Zr$_{3}$Ru$_{2}$IrGa$_{3}$ [P$\bar{6}$2m, no. 189] by DFT-r2SCAN -> shear modulus 56.5 GPa, Young's modulus 153 GPa, Poisson ratio 0.35, density 9.55 g/cm³, hydrostatic bulk modulus 168 GPa, universal anisotropy index 0.68